Q: What does GGA-PBEsol give for InAlP2 (space group P-4m2) (+1.5% biaxial strain in the (100) plane)?
A: The lowest q = 0 optical phonon frequency ν_opt (minus sign if imaginary) is 60.81 cm⁻¹.

Task: estimate the HSE06 hybrid DFT result for LaCu2Ga (space group R-3m).
Answer: bulk elastic modulus 73 GPa

Task: estimate the HSE06 hybrid DFT result for MgCu2GeSe4 (space group I-42m) (-1.5% uniaxial strain along [001]).
Answer: calculated min. direct gap 1.333 eV, elastic strain energy 0.710 meV per atom and uniaxial stress σ (positive in tension) -0.591 GPa

Task: estimate the HSE06+D3(BJ) result for C2F6S (space group P21/m, no. 11).
Answer: average volume per atom 14.7 A^3/atom